With r²SCAN+rVV10, we obtain for the reaction Ru(tmm)(CO)3 → Ru(tmm)(CO)2* + CO (Ru(tmm)(CO)3 = tricarbonyl(trimethylenemethane)ruthenium) at a full inhibitor layer of 1,2,4-triazole (bound by triazole + OH* → C2H2N3* + H2O; 3.4 per nm²), less one molecule per cell, on amorphous SiO<sub>2</sub> film surface with an areal OH density of 4.1/nm² (1.45 nm² supercell) (remark: one patch of a glass that a learned potential made; the slab has a lower form) a reacting Ru-O distance at the transition state of 2.85 Å and a reacting Ru-C distance at the transition state of 2.95 Å.